HSEsol predicts that the point defect Va<sub>Te</sub><sup>0</sup> (site 2 of 2) in Sn<sub>2</sub>S<sub>3</sub>Te (P1, triclinic) (24 atoms per supercell) has a density of states within about 0.4 eV of the Fermi level of 0.098 states/eV per atom. r²SCAN+D4 gives a sheet of GaAlSe3 (C2/m) (1 layer) (remark: doubtful: it includes the strain energy of another functional's geometry) an energy of formation of -0.7 eV/atom. OFR2 gives the point defect Au<sub>Rh</sub> in Ga<sub>5</sub>RhSc (P4/mmm, tetragonal) (1 in every 4 substituted) (remark: doubtful: it includes the strain energy of another functional's geometry) a substitution energy of 1.7 eV. r²SCAN+SOC gives the point defect P<sub>As</sub> in Sn<sub>2</sub>AsTe (R3m, rhombohedral) (1 in every 7 substituted) (remark: doubtful: it includes the strain energy of another functional's geometry) a substitution energy of 0.2 eV. PBEsol predicts that the point defect Ga<sub>Sn</sub> (3-fold site) in SnSTe (R3m, rhombohedral) (1 in every 8 substituted) has a density of states within about 0.4 eV of the Fermi level of 0.384 states/eV per atom. PET-OMAD-S (machine-learned potential) gives WNb<sub>2</sub>ZrN<sub>4</sub> (P3m1, trigonal) a volume of 11 Å³/atom. PBEsol predicts that the point defect F<sub>O</sub> (3-fold site) in MgSrS<sub>2</sub>O<sub>8</sub> (R-3, rhombohedral) (1 in every 24 substituted) (remark: doubtful: the cell isn't fully relaxed) has a substitution energy of 1.3 eV. r2SCAN predicts that the (110) surface plane of Pd<sub>3</sub>Ti<sub>5</sub> (P4/mmm, tetragonal) (film 6.1 angstroms in thickness) has a density of states within about 0.2 eV of the Fermi level of 1.194 states/eV per atom.